First-principles data

Formula	Symmetry	Case	Method	Remark	Result
Hf2NbGe2	P4/mbm	keeping the Ti2NbGe2 lattice	HLE17	-	density of states within about 0.2 eV of the Fermi level 0.450 states/eV per atom
HfFe2	Fd-3m	-	DFT-PBEsol	-	density of states within about 0.2 eV of the Fermi level 0.828 states/eV per atom; spin polarisation near the Fermi level -4.65 %; largest spin moment on one atom 1.709 μB
Y5P4S	Immm	-	DFT-HSE06	-	density of states within about 0.2 eV of the Fermi level 0.157 states/eV per atom
Nb	-	(110)-plane biaxial strain: +0.8%	DFT-HSE06	-	density of states within about 0.2 eV of the Fermi level 1.253 states/eV per atom; mean Fermi velocity 6.666 10⁵ m/s; energy relative to the unstrained cell 0.093 meV/atom; mean in-plane stress, positive in tension 0.426 GPa
In3PbBi	P21/m	-	optB86b-vdW	doubtful	density of states within about 0.2 eV of the Fermi level 0.435 states/eV per atom
V4C3	R-3m	-	r2SCAN+SOC	-	density of states within about 0.2 eV of the Fermi level 0.460 states/eV per atom
SrGeS3	Pm-3m	-	WC	-	density of states within about 0.2 eV of the Fermi level 0.477 states/eV per atom
Zr2BiN	P63/mmc	-	DFT-PBEsol	-	density of states within about 0.2 eV of the Fermi level 0.515 states/eV per atom
PdNb2Se6	C2/m	(100)-plane biaxial strain: -1.5%	HSE06+D3(BJ)	-	density of states within about 0.2 eV of the Fermi level 0.116 states/eV per atom
NbMnIrAl	F-43m	-	r2SCAN+SOC	-	density of states within about 0.2 eV of the Fermi level 0.039 states/eV per atom
Ti2TaVN2	P4mm	(100)-plane biaxial strain: -0.5%	DFT-PBEsol	-	density of states within about 0.2 eV of the Fermi level 0.484 states/eV per atom; energy relative to the unstrained cell 0.867 meV/atom; mean in-plane stress, positive in tension -2.155 GPa
RuCu3Al	I4mm	-	AM05	-	density of states within about 0.2 eV of the Fermi level 0.715 states/eV per atom